| Compound | Case | Method | Remark | G(products) − G(reactants) at 25 °C [kJ mol⁻¹] |
|---|---|---|---|---|
| reaction HF + GeH3(GeH3) → GeH3F + GeH4 in aqueous solution | undissociated molecules at 1 mol/L in pure water, no explicit solvent | LC-ωPBE-D3(BJ)/SMD//B3LYP-D4 | checked against only a few measurements; the continuum hydrates HF too weakly | -24.0 |
| reaction H2O2 + SiH2(OH)(AsH2) → H2O + SiH2(OH)(OAsH2) in aqueous solution | undissociated molecules at 1 mol/L in pure water, no explicit solvent | r²SCAN-D4/SMD//B3LYP-D4 | checked against only a few measurements | -374.9 |
| aqueous substitution reaction between H3PO4 and Si(OH)3(OGa(OH)2(H2O)) yielding Si(OH)3(OP(O)(OH)2) and Ga(OH)3(H2O) | undissociated molecules at 1 mol/L in pure water, no explicit solvent | r²SCAN-D4/SMD//B3LYP-D4 | checked against only a few measurements | 20.3 |
| aqueous H2O + Si(OH)3(NHSi(OH)3) reaction that gives Si(OH)3(NH2) + Si(OH)4 | undissociated molecules at 1 mol/L in pure water, no explicit solvent | r²SCAN-D4/SMD//B3LYP-D4 | checked against only a few measurements | -42.6 |